Simulation summary

| Crystal | Case | Functional | Remark | Result |
|---|---|---|---|---|
| an As dangling bond (backed by two Ga) with added NH2 near the interface of Al2O3 on As-terminated GaAs(001) | 0.7 Å into the GaAs from interface 1, the upper As-terminated (001) face of GaAs against Al2O3 | HISS | one site in one model; the site was built around H, so may be tight; a lower structure may be missing; the passivant also bonds to other atoms; a nearby site is lower; a lower state of another sort isn't counted; not checked against measurements | passivation reaction energy (negative if exothermic) exchanging atoms with N₂ molecules and H₂ molecules at a Fermi level at mid-gap of GaAs -0.97 eV; passivation energy ΔE_pass with NH₃ as precursor and 1/2 H₂ as by-product (negative = exothermic), EF at midgap of GaAs 0.26 eV |
| regular Ge-Ge bond with added NH near the interface of nitrided GeO2 on Ge(001) | 1.1 Å into the Ge from interface 2 | r²SCAN | one site in one model; a lower structure may be missing; the defect moves or rebonds away from this site; not checked against measurements | passivation energy relative to molecular N₂ and H₂, EF at Ge mid-gap, negative when exothermic -0.13 eV; NH₃-based passivation reaction energy with H₂ by-product (negative if exothermic), Fermi energy at mid-gap of germanium 0.86 eV |
| NH-decorated S vacancy near the interface of amorphous Al₂O₃ on a MoS₂ monolayer | 1.5 Å into the monolayer MoS2 from interface 1 | HSE06+D3(BJ) | one site in one model; not checked against measurements | passivation reaction energy (negative if exothermic) exchanging atoms with N2 molecules and H2 molecules (Fermi level at mid-gap of monolayer MoS2) -3.09 eV; passivation reaction energy (negative if exothermic) from NH3, releasing H2 (Fermi level at mid-gap of monolayer MoS2) -1.97 eV |